First-principles data

face-centered cubic copper, (001) slab, 7.3 Å film by PBE => specific surface energy 1.45 J/m^2 [experiment: Cu (Fm-3m): mean surface energy 1.67 J/m² (near melting point)]
GeSi<sub>3</sub> (No. 26), Sb incorporated on the Ge sublattice (Sb<sub>Ge</sub>), 1 in 8 by LDA (remark: doubtful: it includes the strain energy of another functional's geometry) => substitutional energy 1.01 eV
AlGa<sub>3</sub>Te<sub>2</sub>SeS, free-standing 2D crystal by LDA (remark: doubtful) => IP 5.11 eV
Mn (Fm-3m), (111) surface, 10.1 Å film by PBE (remark: doubtful) => specific surface energy 2.58 J/m^2